Computed values

Calculations on Ga₃PAs₂(1 0 0) in Imm2 (6.0 Å film) with PBE yield a calculated direct band gap of 0.885 eV.
Calculations on ordered Si₀.₅Ge₂.₅N₄ in I4̄ with PBEsol yield a mean high-frequency relative permittivity of 5.534, a long-wavelength index of refraction (isotropic average) of 2.353 and a birefringence Δn (ne − no) of -0.003.
Calculations on N substituting for C (site 4 of 5) in GeC in P3m1 (1 in 20) with r2SCAN (remark: doubtful) yield an energy of substitution of 0.61 eV.
With r2SCAN, we obtain for Hg4ZnS5 in R3m an average volume per atom of 24.7 Å^3/atom.